[r2SCAN meta-GGA] HfN (space group Fm-3m), in tension along [111], other stresses relaxed (remark: past the first instability in r2SCAN): length of the most stretched Hf–N bond at 50% tensile strain = 2.634 angstrom